Formula	Space group	System	Functional	Remark	Minimum site-exchange energy of two unlike atoms [eV]
MnZn5	Cmmm, #65	-	r2SCAN	-	0.45
Ga8Sb7N	F-43m, #216	-	r2SCAN	-	0.70
MnAl2	Immm	-	r2SCAN	-	0.42
CoNiSi	Pnma, #62	-	r2SCAN	-	-0.01
CaAg6Si2	P4/mmm, #123	elements: metals	PBEsol	-	0.85
delafossite CuRhO2	R-3m, #166	-	r2SCAN	-	1.61
NaRhBi	P4/nmm, #129	-	r2SCAN	-	1.74
Ca2HfO4	Pbca	elements: metals	r2SCAN	-	1.45
cadmium germanium phosphide chalcopyrite	-	elements: metals	r²SCANh	-	1.69
ErPdSb	F-43m, #216	-	r2SCAN	another defect is cheaper	6.73
epsilon-tricopper antimonide	-	-	r2SCAN	-	0.85
Y2NiGe	P21/m, #11	-	r2SCAN	-	0.81
SrAg2In2	Pnma	-	r2SCAN	-	0.14
CePdCuSi2	I-4m2, #119	-	r2SCAN	-	-0.06
CaCu2Si2	I4/mmm, #139	-	r2SCAN	-	1.07
GdPt3	Pm-3m, #221	-	r2SCAN	-	3.51